Relaxed structures from a DFT study of W on Si's site at the Lomer edge dislocation in Si (Fd-3m)

They can include metastable forms and reference structures, such as a clean host or a free molecule. Learned potentials proposed many of the starting structures, and made any amorphous part.

The defect in the dipole's cell (Si559W, net moment 2 μB), relaxed in r2SCAN:
560
Lattice="19.118 -19.3038 -1.9265 19.1181 19.3038 1.9234 0 0 15.3992" pbc="T T T"
Si 19.198 -17.253 -0.002
Si 21.215 -15.871 -0.002
Si 17.389 -15.846 -0.001
Si 19.634 -11.751 0.001
Si 23.48 -11.751 0.007
Si 15.886 -11.697 0.008
Si 12.133 -11.552 -0.003
Si 21.564 -10.369 0.014
Si 25.451 -10.371 -0.002
Si 10.199 -10.29 -0.001
Si 14.058 -10.289 -0.003
Si 17.779 -10.345 0.025
Si 8.275 -6.472 0
Si 12.116 -6.469 -0.001
Si 15.829 -6.302 0.005
Si 23.395 -6.171 -0.004
Si 27.348 -6.034 -0.003
Si 31.273 -6.034 -0.002
Si 10.195 -5.237 -0.001
Si 6.491 -5.024 -0.001
Si 13.898 -5.019 0
Si 17.544 -4.768 0.021
Si 21.4 -4.799 -0.002
Si 25.283 -4.739 -0.003
Si 33.335 -4.74 -0.002
Si 29.31 -4.571 -0.002
Si 9.003 -1.245 -0.001
Si 11.385 -1.243 -0.001
Si 5.41 -0.768 0
Si 14.969 -0.754 0
Si 1.539 -0.712 0
Si 18.848 -0.704 -0.001
Si 22.722 -0.663 -0.002
Si 35.902 -0.669 -0.003
Si 26.663 -0.542 -0.003
Si 31.959 -0.545 -0.003
Si 19.49 -6.132 0.069
Si 18.848 -18.595 1.924
Si 17.579 -14.492 1.925
Si 21.397 -14.503 1.925
Si 19.532 -13.115 1.925
Si 23.401 -13.148 1.93
Si 15.821 -13.006 1.932
Si 10.198 -9.01 1.924
Si 14.053 -9.008 1.924
Si 17.782 -8.983 1.929
Si 21.554 -8.957 1.923
Si 25.448 -8.935 1.922
Si 29.31 -8.926 1.922
Si 8.265 -7.746 1.924
Si 12.129 -7.745 1.924
Si 15.896 -7.62 1.926
Si 19.628 -7.566 1.942
Si 23.469 -7.569 1.922
Si 27.373 -7.482 1.922
Si 10.195 -3.991 1.924
Si 6.583 -3.723 1.924
Si 13.806 -3.716 1.925
Si 17.369 -3.424 1.943
Si 21.22 -3.428 1.926
Si 25.162 -3.339 1.922
Si 33.461 -3.343 1.922
Si 29.311 -3.109 1.922
Si 8.505 -2.478 1.924
Si 11.882 -2.475 1.925
Si 4.986 -2.1 1.925
Si 15.386 -2.075 1.933
Si 19.199 -2.046 1.924
Si 23.058 -2.012 1.924
Si 35.567 -2.022 1.922
Si 27.057 -1.892 1.922
Si 31.566 -1.895 1.922
Si 7.939 1.893 1.924
Si 12.445 1.9 1.924
Si 3.938 2.018 1.925
Si 16.449 2.026 1.924
Si 20.309 2.058 1.923
Si 24.105 2.102 1.923
Si 34.52 2.097 1.922
Si 27.624 2.482 1.922
Si 31 2.477 1.922
Si 10.192 3.112 1.924
Si 6.044 3.339 1.925
Si 14.342 3.345 1.924
Si 18.29 3.44 1.924
Si 22.118 3.464 1.924
Si 25.702 3.726 1.923
Si 32.923 3.72 1.922
Si 29.314 3.994 1.922
Si 8.257 7.482 1.924
Si 12.13 7.484 1.924
Si 16.037 7.572 1.924
Si 19.88 7.565 1.923
Si 23.615 7.626 1.923
Si 27.384 7.749 1.923
Si 10.194 8.927 1.924
Si 14.056 8.936 1.924
Si 17.955 8.958 1.924
Si 21.725 8.986 1.923
Si 25.46 9.012 1.923
Si 23.681 12.994 1.923
Si 16.11 13.137 1.924
Si 19.975 13.109 1.924
Si 18.111 14.497 1.924
Si 21.928 14.486 1.923
Si 19.198 -17.253 3.849
Si 21.216 -15.872 3.849
Si 17.389 -15.846 3.849
Si 15.892 -11.684 3.85
Si 19.628 -11.742 3.846
Si 23.469 -11.736 3.848
Si 12.128 -11.555 3.849
Si 25.448 -10.37 3.847
Si 10.196 -10.291 3.849
Si 14.051 -10.293 3.849
Si 17.781 -10.322 3.849
Si 21.551 -10.347 3.847
Si 8.275 -6.472 3.849
Si 12.117 -6.47 3.849
Si 15.827 -6.306 3.849
Si 23.395 -6.166 3.847
Si 27.348 -6.034 3.847
Si 31.272 -6.034 3.847
Si 10.195 -5.237 3.849
Si 6.491 -5.024 3.849
Si 13.899 -5.019 3.849
Si 17.576 -4.808 3.849
Si 21.394 -4.805 3.847
Si 25.286 -4.737 3.847
Si 33.335 -4.74 3.847
Si 29.31 -4.571 3.847
Si 9.002 -1.246 3.849
Si 11.383 -1.242 3.85
Si 5.41 -0.768 3.85
Si 1.539 -0.712 3.85
Si 18.849 -0.703 3.85
Si 35.902 -0.668 3.847
Si 26.664 -0.542 3.847
Si 31.959 -0.545 3.847
Si 7.545 0.543 3.849
Si 3.603 0.665 3.85
Si 16.782 0.673 3.849
Si 20.658 0.717 3.849
Si 24.531 0.771 3.849
Si 34.095 0.765 3.847
Si 28.12 1.248 3.847
Si 30.502 1.244 3.847
Si 10.193 4.574 3.849
Si 14.217 4.743 3.849
Si 18.112 4.811 3.848
Si 21.929 4.821 3.848
Si 25.61 5.027 3.847
Si 29.315 5.241 3.847
Si 8.232 6.035 3.849
Si 12.155 6.037 3.849
Si 16.109 6.17 3.849
Si 19.977 6.198 3.848
Si 23.682 6.314 3.847
Si 27.394 6.475 3.848
Si 31.237 6.476 3.846
Si 17.955 10.348 3.849
Si 21.724 10.322 3.848
Si 25.459 10.295 3.848
Si 14.056 10.371 3.849
Si 16.036 11.734 3.849
Si 19.879 11.742 3.848
Si 23.614 11.681 3.848
Si 12.129 11.821 3.849
Si 22.117 15.842 3.848
Si 18.29 15.867 3.849
Si 20.307 17.249 3.848
Si 19.528 -6.191 3.858
Si 14.965 -0.75 3.856
Si 22.722 -0.661 3.85
Si 12.833 0.553 3.852
Si 6.174 4.732 3.853
Si 33.011 5.016 3.851
Si 18.848 -18.596 5.773
Si 17.579 -14.488 5.773
Si 21.394 -14.498 5.773
Si 19.531 -13.108 5.773
Si 23.396 -13.139 5.772
Si 15.824 -12.997 5.773
Si 10.197 -9.01 5.774
Si 14.053 -9.008 5.773
Si 17.783 -8.985 5.773
Si 21.551 -8.957 5.772
Si 25.447 -8.934 5.772
Si 29.31 -8.926 5.772
Si 8.264 -7.746 5.774
Si 12.129 -7.745 5.774
Si 15.896 -7.62 5.773
Si 19.627 -7.563 5.773
Si 23.468 -7.569 5.772
Si 27.373 -7.482 5.772
Si 10.195 -3.991 5.774
Si 6.583 -3.723 5.774
Si 13.806 -3.718 5.774
Si 17.386 -3.452 5.773
Si 21.214 -3.433 5.773
Si 25.162 -3.339 5.772
Si 33.461 -3.343 5.772
Si 29.311 -3.109 5.772
Si 8.505 -2.479 5.773
Si 11.882 -2.475 5.774
Si 4.986 -2.101 5.774
Si 15.398 -2.09 5.773
Si 19.197 -2.049 5.773
Si 23.055 -2.017 5.773
Si 35.567 -2.022 5.772
Si 27.057 -1.892 5.772
Si 31.566 -1.895 5.772
Si 7.94 1.891 5.775
Si 12.441 1.904 5.774
Si 3.939 2.017 5.776
Si 16.45 2.027 5.773
Si 20.309 2.06 5.773
Si 24.106 2.104 5.773
Si 34.52 2.097 5.772
Si 27.624 2.482 5.771
Si 30.998 2.474 5.774
Si 10.191 3.114 5.774
Si 6.046 3.337 5.777
Si 14.341 3.345 5.774
Si 18.29 3.442 5.773
Si 22.119 3.465 5.773
Si 25.702 3.727 5.772
Si 32.92 3.716 5.775
Si 29.314 3.994 5.772
Si 8.256 7.483 5.774
Si 12.129 7.485 5.774
Si 16.036 7.572 5.774
Si 19.879 7.565 5.773
Si 23.614 7.626 5.773
Si 27.382 7.749 5.773
Si 10.192 8.928 5.774
Si 14.056 8.936 5.774
Si 17.955 8.958 5.774
Si 21.724 8.986 5.773
Si 25.458 9.011 5.773
Si 23.681 12.994 5.773
Si 16.109 13.137 5.774
Si 19.975 13.109 5.773
Si 18.111 14.497 5.773
Si 21.928 14.486 5.773
Si 19.198 -17.253 7.697
Si 21.216 -15.872 7.695
Si 17.389 -15.846 7.696
Si 15.892 -11.684 7.697
Si 19.628 -11.742 7.699
Si 23.469 -11.736 7.696
Si 12.128 -11.556 7.698
Si 25.448 -10.37 7.697
Si 10.196 -10.29 7.699
Si 14.051 -10.293 7.698
Si 17.781 -10.323 7.697
Si 21.551 -10.347 7.697
Si 8.275 -6.472 7.699
Si 12.117 -6.47 7.699
Si 15.827 -6.306 7.697
Si 19.529 -6.191 7.687
Si 23.395 -6.166 7.697
Si 27.348 -6.034 7.697
Si 31.272 -6.034 7.697
Si 10.195 -5.237 7.699
Si 6.491 -5.024 7.699
Si 13.899 -5.019 7.698
Si 17.576 -4.808 7.697
Si 21.394 -4.805 7.698
Si 25.286 -4.737 7.697
Si 33.335 -4.74 7.697
Si 29.31 -4.571 7.697
Si 9.002 -1.248 7.699
Si 11.384 -1.242 7.699
Si 5.411 -0.769 7.699
Si 1.539 -0.712 7.699
Si 14.965 -0.75 7.691
Si 18.849 -0.704 7.697
Si 22.721 -0.661 7.695
Si 35.902 -0.669 7.696
Si 26.662 -0.542 7.697
Si 31.959 -0.546 7.697
Si 7.546 0.541 7.699
Si 12.833 0.553 7.695
Si 3.604 0.663 7.699
Si 16.782 0.673 7.697
Si 20.658 0.717 7.697
Si 24.529 0.771 7.697
Si 34.094 0.764 7.696
Si 28.118 1.248 7.697
Si 30.498 1.241 7.697
Si 10.192 4.574 7.699
Si 6.17 4.738 7.699
Si 14.217 4.743 7.699
Si 18.111 4.811 7.699
Si 21.929 4.82 7.698
Si 25.609 5.027 7.698
Si 33.014 5.021 7.697
Si 29.313 5.239 7.697
Si 8.231 6.036 7.699
Si 12.154 6.037 7.699
Si 16.109 6.17 7.699
Si 19.976 6.198 7.698
Si 23.681 6.314 7.698
Si 27.393 6.474 7.698
Si 31.234 6.473 7.697
Si 17.955 10.348 7.699
Si 21.724 10.322 7.698
Si 25.458 10.295 7.698
Si 14.056 10.371 7.699
Si 16.036 11.734 7.699
Si 19.878 11.742 7.698
Si 23.614 11.682 7.698
Si 12.129 11.822 7.699
Si 22.117 15.842 7.698
Si 18.29 15.867 7.698
Si 20.308 17.249 7.698
Si 18.848 -18.596 9.623
Si 17.579 -14.492 9.621
Si 21.397 -14.503 9.62
Si 19.532 -13.115 9.62
Si 23.401 -13.148 9.615
Si 15.821 -13.006 9.615
Si 10.197 -9.01 9.624
Si 14.053 -9.008 9.622
Si 17.782 -8.983 9.617
Si 21.554 -8.957 9.622
Si 25.448 -8.935 9.622
Si 29.31 -8.926 9.622
Si 8.265 -7.746 9.624
Si 12.129 -7.745 9.624
Si 15.896 -7.62 9.621
Si 19.628 -7.567 9.604
Si 23.469 -7.569 9.622
Si 27.373 -7.482 9.622
Si 10.195 -3.992 9.624
Si 6.583 -3.723 9.624
Si 13.806 -3.716 9.622
Si 17.369 -3.424 9.603
Si 21.22 -3.428 9.619
Si 25.162 -3.339 9.622
Si 33.461 -3.343 9.622
Si 29.311 -3.109 9.622
Si 8.505 -2.479 9.624
Si 11.882 -2.476 9.623
Si 4.986 -2.101 9.624
Si 15.386 -2.076 9.613
Si 19.199 -2.046 9.622
Si 23.058 -2.012 9.621
Si 35.567 -2.022 9.622
Si 27.056 -1.892 9.622
Si 31.566 -1.895 9.622
Si 7.941 1.891 9.622
Si 12.445 1.9 9.623
Si 3.939 2.017 9.623
Si 16.449 2.025 9.623
Si 20.308 2.058 9.623
Si 24.105 2.102 9.623
Si 34.519 2.097 9.621
Si 27.623 2.482 9.623
Si 30.998 2.474 9.621
Si 10.193 3.112 9.623
Si 6.046 3.337 9.621
Si 14.342 3.345 9.623
Si 18.29 3.44 9.623
Si 22.118 3.464 9.623
Si 25.701 3.726 9.622
Si 32.919 3.717 9.619
Si 29.314 3.994 9.623
Si 8.256 7.483 9.623
Si 12.129 7.485 9.623
Si 16.036 7.572 9.624
Si 19.879 7.565 9.623
Si 23.614 7.626 9.623
Si 27.382 7.749 9.622
Si 10.192 8.927 9.623
Si 14.056 8.936 9.624
Si 17.955 8.958 9.624
Si 21.724 8.986 9.623
Si 25.458 9.012 9.623
Si 23.681 12.994 9.623
Si 16.109 13.137 9.624
Si 19.975 13.109 9.623
Si 18.111 14.497 9.623
Si 21.928 14.486 9.623
Si 19.198 -17.253 11.548
Si 21.215 -15.871 11.547
Si 17.389 -15.846 11.547
Si 19.634 -11.751 11.545
Si 23.48 -11.751 11.537
Si 15.886 -11.697 11.538
Si 21.564 -10.369 11.531
Si 25.451 -10.371 11.546
Si 10.198 -10.291 11.549
Si 14.058 -10.289 11.549
Si 17.779 -10.345 11.521
Si 8.275 -6.472 11.549
Si 12.117 -6.469 11.548
Si 15.829 -6.302 11.541
Si 23.395 -6.171 11.548
Si 19.49 -6.133 11.477
Si 27.348 -6.034 11.547
Si 31.273 -6.034 11.547
Si 10.195 -5.237 11.549
Si 6.491 -5.024 11.549
Si 13.898 -5.019 11.547
Si 17.544 -4.768 11.524
Si 21.4 -4.799 11.548
Si 25.283 -4.739 11.547
Si 33.335 -4.74 11.547
Si 29.31 -4.571 11.547
Si 9.003 -1.246 11.548
Si 11.385 -1.243 11.549
Si 5.41 -0.768 11.549
Si 14.969 -0.754 11.547
Si 1.539 -0.712 11.549
Si 18.848 -0.704 11.547
Si 22.722 -0.663 11.548
Si 35.902 -0.669 11.546
Si 26.663 -0.542 11.547
Si 31.959 -0.545 11.547
Si 7.545 0.543 11.548
Si 12.837 0.551 11.548
Si 3.603 0.665 11.549
Si 16.783 0.673 11.547
Si 20.658 0.715 11.547
Si 24.529 0.769 11.547
Si 34.094 0.765 11.546
Si 28.12 1.247 11.547
Si 30.501 1.244 11.548
Si 10.194 4.573 11.548
Si 6.174 4.732 11.545
Si 14.218 4.742 11.548
Si 18.112 4.811 11.548
Si 21.929 4.82 11.548
Si 25.609 5.026 11.547
Si 33.011 5.016 11.543
Si 29.315 5.241 11.548
Si 8.232 6.034 11.547
Si 12.155 6.036 11.548
Si 16.109 6.169 11.548
Si 19.976 6.198 11.548
Si 23.682 6.314 11.547
Si 27.394 6.474 11.547
Si 31.237 6.475 11.548
Si 17.955 10.348 11.549
Si 21.724 10.322 11.548
Si 25.459 10.295 11.548
Si 14.056 10.371 11.548
Si 16.036 11.734 11.549
Si 19.879 11.742 11.548
Si 23.614 11.681 11.548
Si 12.129 11.821 11.548
Si 22.117 15.842 11.548
Si 18.29 15.867 11.548
Si 20.308 17.249 11.548
Si 12.132 -11.552 11.55
Si 18.848 -18.596 13.473
Si 17.579 -14.491 13.472
Si 21.395 -14.501 13.472
Si 19.531 -13.113 13.472
Si 23.396 -13.141 13.472
Si 15.828 -12.997 13.473
Si 17.753 -9.053 13.473
Si 10.202 -9.01 13.474
Si 14.067 -8.999 13.473
Si 21.606 -9.009 13.472
Si 25.467 -8.935 13.472
Si 29.318 -8.927 13.472
Si 8.268 -7.746 13.474
Si 12.135 -7.744 13.473
Si 15.915 -7.6 13.473
Si 23.488 -7.574 13.471
W 19.634 -7.537 13.473
Si 27.385 -7.482 13.472
Si 10.195 -3.992 13.473
Si 6.584 -3.723 13.474
Si 13.807 -3.718 13.473
Si 17.378 -3.441 13.472
Si 21.209 -3.432 13.472
Si 25.158 -3.341 13.472
Si 33.46 -3.343 13.472
Si 29.309 -3.11 13.472
Si 8.505 -2.478 13.473
Si 11.883 -2.477 13.474
Si 4.986 -2.1 13.474
Si 15.394 -2.085 13.473
Si 19.196 -2.046 13.473
Si 23.051 -2.018 13.472
Si 35.567 -2.022 13.471
Si 27.054 -1.893 13.472
Si 31.565 -1.895 13.472
Si 7.939 1.893 13.473
Si 12.445 1.9 13.473
Si 3.938 2.018 13.474
Si 16.45 2.025 13.473
Si 20.309 2.059 13.473
Si 24.105 2.102 13.473
Si 34.519 2.097 13.471
Si 27.624 2.482 13.472
Si 31 2.477 13.472
Si 10.192 3.112 13.473
Si 6.044 3.339 13.473
Si 14.342 3.345 13.473
Si 18.291 3.441 13.473
Si 22.118 3.464 13.473
Si 25.702 3.726 13.472
Si 32.923 3.72 13.472
Si 29.314 3.994 13.472
Si 8.258 7.482 13.473
Si 12.13 7.484 13.473
Si 16.037 7.572 13.473
Si 19.88 7.565 13.473
Si 23.615 7.626 13.472
Si 27.384 7.749 13.472
Si 10.194 8.927 13.473
Si 14.056 8.936 13.473
Si 17.955 8.957 13.473
Si 21.725 8.986 13.473
Si 25.46 9.011 13.473
Si 23.681 12.994 13.473
Si 16.11 13.137 13.474
Si 19.975 13.109 13.473
Si 18.111 14.497 13.473
Si 21.928 14.486 13.473
Si 7.545 0.543 15.398
Si 12.836 0.551 15.398
Si 3.603 0.665 15.399
Si 16.783 0.673 15.398
Si 20.658 0.715 15.397
Si 24.529 0.769 15.398
Si 34.094 0.764 15.396
Si 28.12 1.247 15.396
Si 30.501 1.244 15.397
Si 10.193 4.573 15.398
Si 6.17 4.737 15.398
Si 14.217 4.742 15.398
Si 18.112 4.811 15.398
Si 21.929 4.82 15.398
Si 25.61 5.027 15.397
Si 33.017 5.022 15.396
Si 29.315 5.24 15.397
Si 8.231 6.035 15.398
Si 12.155 6.037 15.398
Si 16.109 6.169 15.398
Si 19.977 6.198 15.398
Si 23.682 6.313 15.397
Si 27.394 6.474 15.397
Si 31.237 6.474 15.396
Si 17.957 10.348 15.398
Si 21.726 10.322 15.397
Si 25.462 10.295 15.397
Si 14.059 10.371 15.398
Si 16.038 11.734 15.398
Si 19.88 11.742 15.398
Si 23.616 11.681 15.397
Si 12.133 11.822 15.398
Si 22.117 15.842 15.398
Si 18.29 15.867 15.398
Si 20.307 17.249 15.397
